DFT results

compound, method, remark, result
rhombohedral barium titanate (11-20) with a cubic lead titanate (110) overlayer, r²SCAN+rVV10, -, interface separation energy 2.73 J/m²; shortest interfacial contact distance 2.10 angstrom; dipole potential step across the interface -0.236 eV
copper indium sulfide (110) with a gallium antimonide (110) overlayer, r²SCAN+rVV10, -, interface separation energy 0.646 J/m²; shortest interfacial contact distance 2.37 angstrom; dipole potential step across the interface -0.335 eV
ZrIr3 (110) with a TiTc (110) overlayer, r²SCAN+rVV10, -, interface separation energy 5.52 J/m²; shortest interfacial contact distance 2.40 angstrom; contact potential V_c -0.247 eV
interface between nickel (001) and titanium nitride (110) (rock salt type), r²SCAN+rVV10, -, work of interfacial separation per unit area 3.91 J/m²; metal–substrate work of adhesion W_a (not exceeding 2σ_metal) 3.91 J/m²; contact angle θ 70.1 °; interfacial distance 1.95 angstrom
RuAl(110) on W-ended WC(0001) (tungsten carbide structure), r²SCAN+rVV10, -, work of interfacial separation per unit area 5.07 J/m²; metal–substrate work of adhesion W_a (not exceeding 2σ_metal) 5.07 J/m²; contact angle θ 28.5 °; interfacial distance 2.31 angstrom
Rb2HgO2 (001) with a silver (100) overlayer, r²SCAN+rVV10, this method failed a lab check: work of separation, interface separation energy 0.311 J/m²
Pnma PtSi(011) on P4/nbm BaAl2Te4(100), r²SCAN+rVV10, this method failed a lab check: work of separation, interface separation energy 0.502 J/m²
Im-3m Mo(100) on Fm-3m ZrN(100), r²SCAN+rVV10, -, interface separation energy 5.62 J/m²; shortest interfacial contact distance 2.15 angstrom; contact potential V_c 1.71 eV
bismuth telluride (0001) with a lithium (110) overlayer, r²SCAN+rVV10, this method failed a lab check: work of separation, interface separation energy 2.61 J/m²
"copper (100) with a ZrNi3 (10-10) overlayer, fit 3", r²SCAN+rVV10, -, interface separation energy 3.81 J/m²; shortest interfacial contact distance 2.36 angstrom; contact potential V_c 0.345 eV
"Nb3Si2 (100) with a HgIn (01-12) overlayer, fit 3", r²SCAN+rVV10, -, interface separation energy 2.43 J/m²; shortest interfacial contact distance 2.70 angstrom; contact potential V_c 0.608 eV
arsenic telluride (201) with a zinc telluride (110) overlayer, r²SCAN+rVV10, -, interface separation energy 0.221 J/m²; shortest interfacial contact distance 2.84 angstrom; dipole potential step across the interface 0.341 eV
"tantalum carbide (100) with a hexagonal niobium nitride (10-10) overlayer, fit 2", r²SCAN+rVV10, -, interface separation energy 1.51 J/m²; shortest interfacial contact distance 2.08 angstrom; contact potential V_c 1.92 eV
phosphorus (010) with a strontium dialuminate (001) overlayer, r²SCAN+rVV10, -, interface separation energy 0.293 J/m²
K2MgH4 (001) with a rhombohedral indium monoselenide (0001) overlayer, r²SCAN+rVV10, -, interface separation energy 0.204 J/m²; shortest interfacial contact distance 3.22 angstrom; dipole potential step across the interface 0.511 eV
tungsten disulfide (0001) with a cesium chloride (110) overlayer, r²SCAN+rVV10, -, interface separation energy 0.255 J/m²; shortest interfacial contact distance 3.49 angstrom; dipole potential step across the interface -0.289 eV